Computed values

[HSE06-D3(BJ)//r2SCAN+rVV10] Si(100)-(2×1), with one Cl on each dimer atom, etch step (*Si)2(*SiCl)SnCl + HCl(g) → (*Si)(*SiCl)SnCl2 + *SiH (HCl breaking the Sn-Si back bond; Sn in place of the reacting Si atom), 1.18 nm² cell (remark: its k-points omit Γ, so the gap may be too wide): calculated electronic gap of the starting thin slab model, counting surface states = 1.92 eV, highest occupied level of the slab relative to the vacuum level before reaction = -6.58 eV, slab conduction band minimum (CBM) including surface states, relative to vacuum, before reaction = -4.66 eV, calculated energy gap Eg of the thin slab with its surface states at the transition state = 1.77 eV, calculated Eg of the thin slab with adsorbed products, surface states included = 2.01 eV
[HSE06-D3(BJ)//r2SCAN+rVV10] α-cristobalite SiO2(101) at a single-silanol coverage of 4.9 groups/nm², etch step (*O)3Si(SH) + HF(g) + H2O(g) → (*O)2SiF(SH) + *OH + H2O(g) (HF breaking the Si-O back bond, with H2O as the proton's relay), 1.63 nm² cell: calculated electronic gap of the starting thin slab model, counting surface states = 6.45 eV, highest occupied level of the slab relative to the vacuum level before reaction = -7.90 eV, slab conduction band minimum (CBM) including surface states, relative to vacuum, before reaction = -1.45 eV, calculated thin-slab E_gap incl. surface states after reaction and desorption of any volatile product = 6.64 eV, vacuum-referenced energy of the slab's highest occupied state after reaction and desorption of any volatile product = -8.00 eV, vacuum-referenced energy of the slab's lowest unoccupied state after reaction and desorption of any volatile product = -1.35 eV